First-principles data

* CoSn (space group No. 191): r²SCAN, for the best-conducting or the mean polarisation first plasmon energy Ep (best-conducting or mean polarisation) 15.88 eV